DFT results

Q: What does rev-vdW-DF2//r2SCAN+rVV10 give for the reaction C(CH3)3* → H* + CH2C(CH3)2(g) (β-hydride elimination; the group's β H atom goes to the Ga atom that bore the alkyl) at a threefold atom at the trench's edge and the dimer atom that it bears (Ga-C(CH3)3 and bare As) on otherwise clean GaAs(001)-β2(2×4) surface (2.55 nm² cell) (remark: not checked against measurements)?
A: The activation energy is 1.19 eV, the ΔE‡_rev (adsorbed products) is 0.32 eV and the overall energy barrier including desorption (largest rise from any state to a later one) is 1.24 eV.

Task: estimate the LC-ωPBE-D3(BJ)/SMD//B3LYP-D4 result for the wet-etch step in which H3PO4 in water breaks the Ga-P bond of the GaP cluster model Ga(OH)2(H2O)-PH2 (4 further explicit waters, etchant at 1 mol/L, a path on which the metal first binds the new group) (remark: this method missed its lab check; includes the metal's uptake of water; the metal may hold too few waters).
Answer: ΔG(separated reactants → reactant complex) at 25 °C -23.2 kJ/mol, free energy of the Ga–O bond-forming transition state TS1 relative to the isolated reactants at 25 °C 1.1 kJ/mol, Gibbs free energy of the first intermediate (bond intact, new non-water ligand on the metal) relative to the separated reactants at 25 °C -37.5 kJ/mol, free energy of the hydrogen-transfer transition state TS2 with respect to the isolated reactants at 25 °C 18.2 kJ/mol, ΔG of the second intermediate vs. separated reactants (bond intact, new ligand other than H2O on the metal, 25 °C) -15.8 kJ/mol and G_rel of the product complex (25 °C, reference: infinitely separated reactants) -38.0 kJ/mol

Task: estimate the ωB97M-V/SMD//B3LYP-D4 result for the second intermediate in the aqueous cleavage of the Ge-Si bond of GeH(OH)2-SiH3 (a cluster model of SiGe) by OH⁻ with N(CH3)4⁺ (3 further explicit waters, etchant at 1 mol/L, its parts already together, associative path; at this point: with the bond broken and a new group on the center).
Answer: intrinsic atomic orbital (IAO) charge on the Ge center 1.48 e and leaving-silicon IAO charge -0.29 e

Q: What does r²SCAN give for Nb on Cu's site in amorphous Cu50Ta50 (mean over sites) (remark: not checked against measurements; a learned potential made the glass; only 2 sites gave a value)?
A: The site-substitution energy against elemental bulk Nb and Cu is 0.61 eV.

Task: estimate the r²SCAN result for vacancy-mediated bismuth diffusion in Ir (#225) (on Ir's site, paired with a vacancy of Ir).
Answer: Bader atomic charge of bismuth in the transition-state configuration 0.92 e, local magnetic moment on Bi in the transition state 0 μ_B, relaxation volume at the saddle point 6.3 Å3 and minimum Bi-Ir distance at the transition state 2.69 angstrom

Task: estimate the rev-vdW-DF2 with HSE06 band edges result for substitutional chlorine on the oxygen site (Cl_O) in cubic La2O3 (#206) (with the pure elements as reservoirs) (remark: not converged with the cell's size; not checked against measurements).
Answer: midgap formation energy 1.78 eV and favoured charge state with the Fermi energy at the middle of the band gap 1 e

Task: estimate the harmonic transition-state theory on rev-vdW-DF2 result for the reaction Ir(cyclo[CCHCHCHCH])(C2H4)2* → Ir(C2H4)2* + cyclo[CCHCHCHCH]* on Si-terminated IrSi(011) (axes b < a < c) (remark: this method missed its lab check on barriers; an adsorbate's ring lies on the surface, and has nearly left its metal).
Answer: log10(kf/s⁻¹) at 200 °C 3.1, log10(kf/s⁻¹) at 300 °C 4.9 and log10(kf/s⁻¹) at 400 °C 6.1

Task: estimate the HSE06+D3(BJ) result for a missing W atom near the interface between an amorphous HfO2 overlayer and monolayer WS2 (3.1 Å into the monolayer WS2 from interface 2, at a site bonded to 6 S) (remark: one site in one model; the carrier is trapped on other atoms nearby; this method missed its lab check).
Answer: optical (-1 → -2) transition level above the monolayer WS2 VBM 1.48 eV, reorganisation energy released in charge state -2 after vertical charge transition from -1 0.21 eV, optical (-2 → -1) transition level above the monolayer WS2 VBM 1.07 eV, reorganisation energy released in charge state -1 after vertical charge transition from -2 0.21 eV and 1D configuration coordinate offset ΔQ, charge states -1/-2 1.9 amu^½ Å

Task: estimate the rev-vdW-DF2 result for cyclo[CH2CH2CH2CH2CH2CH] adsorbed on Al/Ru-terminated RuAl(110).
Answer: net Bader charge of the adsorbate -0.29 e, work function change upon adsorption at one adsorbate per 1.01 nm² -0.96 eV and top harmonic vibrational frequency of the adsorbed species 2982 1/cm

Q: What does r²SCAN give for the Mn-C pair (Mn on Al's site and C off-centre on a vacant Ni site) in NiAl (#221) (CsCl type structure, 108-site supercell, 3.78 Å apart, on lattice sites 4.75 Å apart, sharing 1 host neighbour, C beside 1 Ni and 4 Al) (remark: not checked against measurements; the lone C has another site of nearly the same energy; may include binding to the vacancy beside C)?
A: The binding energy (positive for attraction) is -0.010 eV.

Task: estimate the PBEsol + harmonic transition-state theory on rescaled r2SCAN geometries and vibrations result for an extra He atom in amorphous TiN (mean over cells, no tunneling) (remark: not checked against measurements; for H in metallic glasses such barriers are mostly above the measured ones; a learned potential made the glass; may be off by several orders of magnitude).
Answer: log₁₀ D (D in m²/s) at 25 °C -41.6, log₁₀ D (D in m²/s) at 100 °C -34.6 and log₁₀ D (D in m²/s) at 400 °C -22.2

Q: What does rev-vdW-DF2 give for SiH3SiH2SiH2 adsorbed on Ni-terminated δ-Ni2Si(100) (axes b < a < c) precovered with 2.9 PF3 per nm² (1.05 nm² cell) (remark: the layer rearranges into a higher form than its reference, and a lower one may exist; an adsorbate has partly split)?
A: The shortest adsorbate-to-substrate Si–Ni bond distance is 2.24 angstrom, the shortest bond from adsorbate Si to surface Si is 2.78 angstrom, the shortest adsorbate-to-substrate H–Ni bond distance is 1.58 angstrom, the max. Si-H bond length (adsorbate) is 1.69 angstrom and the longest Si-Si bond length in the adsorbate is 2.82 angstrom.